Calculated properties

1. FLi3Pt2 [#166], wavelength: 633, thickness: 10: r2SCAN+rVV10, from the optical spectrum intraband plasma energy ħω_p 6.06 eV
2. C6IrSiSr2 [#187]: r2SCAN, from the optical spectrum intraband plasma energy ħω_p 4.62 eV
3. B6CaNb2 [#191]: r2SCAN, from the optical spectrum intraband plasma energy ħω_p 4.71 eV
4. Ca2Mg2Pd [#139]: r2SCAN, from the optical spectrum intraband plasma energy ħω_p 5.40 eV